First-principles data

Within r2SCAN meta-GGA, Ca1 S4 Tm2 in Pnma, No. 62 is found to have a compression modulus of 71 GPa.
Rh3 Sr1 in R-3m, No. 166 was studied in r2SCAN meta-GGA, where its compression modulus equals 128 GPa.
Within r2SCAN meta-GGA, Cu1 Fe1 Ge2 Ni1 in Pmma, No. 51 is found to have a compression modulus of 139 GPa.